{"formula": "C1 Cl2 Ga2", "sg": "P-3m1", "xc": "LDA", "lowest Γ-point phonon frequency excluding acoustic modes (imaginary reported as negative) [cm⁻¹]": 77.83}
{"formula": "GaAlB2N4", "sg": "Amm2", "case": "+1% uniaxial strain along [100]", "xc": "PBEsol", "lowest Γ-point phonon frequency excluding acoustic modes (imaginary reported as negative) [cm⁻¹]": 197.7, "average ε∞": 5.163, "direction-averaged n(0)": 2.272}